Simulation summary

| formula | symmetry | case | theory | formation energy E_f [eV] |
|---|---|---|---|---|
| NiPd4 | R-3m, #166 | neutral nickel-on-palladium antisite (next to 3 Ni and 9 Pd), 35-atom supercell, Pd-rich conditions | r2SCAN meta-GGA | 0.3 |